Computed values

| Crystal | Space group | Functional | Optical absorption per unit volume of a small spherical particle in water between 400 and 700 nm [μm²/μm³] | Optical absorption per unit volume of a small spherical particle in water between 700 and 1350 nm [μm²/μm³] |
|---|---|---|---|---|
| Mg$_4$Rh$_2$Cu | R$\bar{3}$m | r2SCAN | 24 | 4.5 |
| Sr9Tl4H | I4/m | r2SCAN | 30 | 6.9 |
| Sc2Pt3Sn | P-3m1 | r2SCAN | 24 | 4.7 |
| PtIn$_2$Bi$_2$Se$_2$ | C2/m | r2SCAN+rVV10 | 12 | 5.3 |
| NiCu2Au | I4/mmm | r2SCAN | 18 | 4.6 |
| Y$_5$NiRh$_4$ | P4/mmm | r2SCAN | 23 | 6.4 |
| Sc$_6$Ge$_2$SbTe$_3$ | C2/m | r2SCAN | 14 | 4.1 |
| La$_2$YScO | P4/mmm | r2SCAN+rVV10 | 20 | 5.3 |
| WCo | P63/mmc | r2SCAN | 8.8 | 3.1 |
| Cu$_5$Au$_2$Zn$_4$ | C2/m | r2SCAN | 24 | 1.0 |
| Ba$_3$PtAg$_2$ | P2/m | r2SCAN | 27 | 11 |
| Sc$_2$ZrNiAg$_2$Al$_3$ | Amm2 | r2SCAN | 17 | 5.8 |
| CaYS$_2$ | P6$_3$/mmc | r2SCAN | 19 | 29 |
| PdCu$_7$ | Fm$\bar{3}$m | r2SCAN | 23 | 3.3 |
| Sr$_5$Ag$_3$ | I4/mcm | r2SCAN | 52 | 5.7 |
| LaZn3Ge | Cmcm | r2SCAN | 13 | 5.7 |
| Hf$_4$FeCo$_3$ | I4/mmm | r2SCAN | 10 | 7.6 |
| CaIrSb$_2$ | P4/nmm | r2SCAN | 22 | 5.5 |
| SnBiP$_2$ | R$\bar{3}$m | r2SCAN | 5.3 | 2.2 |
| ScMgIr2 | P4/mmm | r2SCAN | 19 | 7.2 |
| Ta$_2$GaAl | Cmcm | r2SCAN | 12 | 4.3 |
| ZrCo$_4$Zn$_8$ | I4/mmm | r2SCAN | 16 | 5.2 |
| YPd$_3$ | I4/mmm | r2SCAN | 11 | 5.0 |
| BaAg$_6$P$_2$ | P4/mmm | r2SCAN | 20 | 7.7 |